Simulation summary

Q: What does r²SCAN molecular dynamics give for one impact of a neutral 15 eV Ar atom on bare amorphous Al₂O₃ (incident along the normal, aimed at a point 0.1 Å from the highest Al atom, on a line that passes 0.10 Å from Al 0.5 Å below the top and 1.69 Å from O at the top, slab at 0 K, at the moment of the greatest force on the projectile) (remark: the total energy wasn't well conserved; one trajectory, not a mean; a learned potential made the glass)?
A: The projectile KE is 3.79 eV.

Task: estimate the r²SCAN molecular dynamics result for one impact of a neutral 25 eV Ar atom on initially bare TiN(100), after 2.8 exchanges per nm² of N for 3 Cl (incident along the normal, aimed at a point 0.1 Å from the highest Ti atom, on a line that passes 0.10 Å from Ti at the top and 0.09 Å from N 1.9 Å below the top, slab at 0 K, depths below the host's highest atom, negative above it) (remark: one trajectory, not a mean).
Answer: kinetic energy (KE) of the bombarding particle after 48.5 fs 2.58 eV, kinetic energy (KE) of the bombarding particle after 64.8 fs 3.18 eV, kinetic energy (KE) of the bombarding particle after 81.5 fs 3.23 eV, kinetic energy (KE) of the bombarding particle after 98.2 fs 3.20 eV, kinetic energy (KE) of the bombarding particle after 115.1 fs 3.19 eV and kinetic energy (KE) of the bombarding particle after 131.9 fs 3.17 eV

Q: What does r²SCAN molecular dynamics give for one impact of a neutral 5 eV H atom on WSe₂ (monolayer) (θ = 0°, impact point 0.1 Å from the topmost W, trajectory 1.84 Å and 1.87 Å from two uppermost Se atoms, T = 0 K, depth measured downward from the host's top atom, negative above it) (remark: one trajectory, not a mean)?
A: The kinetic energy (KE) of the bombarding particle after 0.3 fs is 5.07 eV, the kinetic energy (KE) of the bombarding particle after 2.3 fs is 5.08 eV, the kinetic energy (KE) of the bombarding particle after 4.3 fs is 4.92 eV, the kinetic energy (KE) of the bombarding particle after 6.4 fs is 4.45 eV, the kinetic energy (KE) of the bombarding particle after 8.6 fs is 4.47 eV and the kinetic energy (KE) of the bombarding particle after 11.4 fs is 0.06 eV.

Task: estimate the r²SCAN molecular dynamics result for one impact of a neutral 5 eV H atom on bare Ru(0001) (incident along the normal, on a line that passes 0.77 Å from Ru at the top and 1.30 Å from Ru 2.0 Å below the top, slab at 0 K, depths below the host's highest atom, negative above it) (remark: one trajectory, not a mean; leaves out the loss to the electrons, which may be larger).
Answer: kinetic energy (KE) of the bombarding particle after 0.3 fs 5.47 eV, kinetic energy (KE) of the bombarding particle after 2.1 fs 6.68 eV, kinetic energy (KE) of the bombarding particle after 3.8 fs 7.55 eV, kinetic energy (KE) of the bombarding particle after 6 fs 2.93 eV, kinetic energy (KE) of the bombarding particle after 8.1 fs 7.06 eV and kinetic energy (KE) of the bombarding particle after 9.8 fs 6.43 eV

Task: estimate the r²SCAN molecular dynamics result for one impact of a neutral 15 eV Ar atom on bare amorphous InGaZnO4 (incident along the normal, on a line that passes 0.86 Å from O 2.0 Å below the top and 1.02 Å from Zn 2.0 Å below the top, slab at 0 K, depths below the host's highest atom, negative above it) (remark: the total energy wasn't well conserved; one trajectory, not a mean; a learned potential made the glass).
Answer: kinetic energy (KE) of the bombarding particle after 1.3 fs 15.04 eV, kinetic energy (KE) of the bombarding particle after 8.9 fs 15.05 eV, kinetic energy (KE) of the bombarding particle after 16.6 fs 14.80 eV, kinetic energy (KE) of the bombarding particle after 24.4 fs 12.36 eV, kinetic energy (KE) of the bombarding particle after 34.2 fs 2.44 eV and kinetic energy (KE) of the bombarding particle after 38.6 fs 0.54 eV

Q: What does r²SCAN molecular dynamics give for one impact of a neutral 25 eV Ar atom on Si(100)-(2×1), with one OH and one H on each dimer, and every OH on the same side of the row, after 3.4 exchanges per nm² of OH for Cl (normally incident, aimed 1.39 Å from Cl at height 1.9 Å and 1.74 Å from Si at depth 0.1 Å, substrate temperature 0 K, depths relative to the highest substrate atom, negative above it) (remark: one trajectory, not a mean)?
A: The kinetic energy (KE) of the bombarding particle after 1.2 fs is 25.01 eV, the kinetic energy (KE) of the bombarding particle after 7.1 fs is 24.95 eV, the kinetic energy (KE) of the bombarding particle after 13 fs is 24.35 eV, the kinetic energy (KE) of the bombarding particle after 19.1 fs is 21.44 eV, the kinetic energy (KE) of the bombarding particle after 25.9 fs is 16.38 eV and the kinetic energy (KE) of the bombarding particle after 33.3 fs is 15.96 eV.

Task: estimate the r²SCAN molecular dynamics result for one impact of a neutral 15 eV Ar atom on bare Si0.5Ge0.5(100), with buckled dimers (p(2×2)) (incident along the normal, aimed at a point 0.1 Å from the highest atom, which is Ge, on a line that passes 0.09 Å from Ge at the top and 1.84 Å from Ge 1.7 Å below the top, slab at 0 K, depths below the host's highest atom, negative above it) (remark: one trajectory, not a mean).
Answer: kinetic energy (KE) of the bombarding particle after 1.3 fs 15.00 eV, kinetic energy (KE) of the bombarding particle after 8.9 fs 14.88 eV, kinetic energy (KE) of the bombarding particle after 16.7 fs 14.14 eV, kinetic energy (KE) of the bombarding particle after 24.8 fs 10.83 eV, kinetic energy (KE) of the bombarding particle after 32.9 fs 2.56 eV and kinetic energy (KE) of the bombarding particle after 46.9 fs 0.58 eV

Q: What does r²SCAN molecular dynamics give for one impact of a neutral 25 eV Ar atom on SiO₂ α-cristobalite (101) surface with 4.9 Si–H/nm² (normal incidence, aim point 0.1 Å from the highest-lying Si, line–atom distances 0.68 Å (H, 1.3 Å above top) and 0.10 Å (Si, at top), 0 K slab, depth = distance below the highest host atom, negative when above) (remark: the total energy wasn't well conserved; one trajectory, not a mean)?
A: The kinetic energy (KE) of the bombarding particle after 51.2 fs is 0.51 eV, the kinetic energy (KE) of the bombarding particle after 78.4 fs is 1.23 eV and the kinetic energy (KE) of the bombarding particle after 103.8 fs is 1.25 eV.

Task: estimate the r²SCAN molecular dynamics result for one impact of a neutral 25 eV Ar atom on initially bare monoclinic HfO2(-111), after adding 5.3 HF per nm² (normal incidence, impact line 1.68 Å from a H atom 0.8 Å below the top and 1.51 Å from an O atom 1.7 Å below the top, slab at 0 K, at peak force on the projectile) (remark: the total energy wasn't well conserved; one trajectory, not a mean).
Answer: projectile KE 0.55 eV

Q: What does r²SCAN molecular dynamics give for one impact of a neutral 25 eV H atom on structurally reorganized variant of NH₂- and NH-bearing amorphous Si₃N₄ (normal incidence (θ = 0°), target point 0.1 Å from the highest Si atom, passing 0.60 Å from H 0.7 Å above the top and 0.66 Å from N at top level, slab held at 0 K, depth below the uppermost host atom (negative values above it)) (remark: one trajectory, not a mean; a learned potential made the glass)?
A: The kinetic energy (KE) of the bombarding particle after 22.2 fs is 19.77 eV.